Formula & Symmetry & Case & Method & Remark & Result \\
\hline
Mn₂CoZn & #99 & - & DFT (PBEsol) & doubtful & net spin moment 0.4 μB/atom \\
beta-BiTaO₄ & - & Ru incorporated on the Ta sublattice (RuTa) (site 1 of 2), 1 out of 4 & r2SCAN meta-GGA & doubtful: differences from other cells or methods may come from unequal k-meshes, smearings or other settings & maximum local spin moment 1.626 μ_B \\